crystal, space group, case, functional, bulk modulus [GPa]
L12 Ni3Pt, "Pm-3m, #221", -, EAM (force field), 211
Ti3Rh, Cmcm, -, HSE, 160
Ca2RhPt3, R-3m, -, MACE-MPA-0 (machine-learned potential), 122
trigonal GaAl2Sb3, "P3m1, #156", -, optPBE-vdW, 47
hexagonal Zr4SnC2Se, "P-6m2, #187", -, r²SCAN, 144
tetragonal Mn2FeNi2CoAl2, "P-4m2, #115", in the unit cell of Mn2FeIr2CoAl2, GGA-PBEsol, 135
monoclinic Na2ScSbTe4, "P2/m, #10", -, PET-OMat-S (machine-learned potential), 29
rhombohedral ordered Sc0.25Al0.75N, "R3m, #160", -, GGA-PBEsol, 182
cubic TaF3Cl, "Pm-3m, #221", -, LDA, 174
9R-barium germanate, "R-3m, #166", -, r²SCAN, 128
monoclinic Co3Ni4Pd, "P2/m, #10", -, EAM (force field), 172
In2BiS, P4/mmm, -, HSE, 56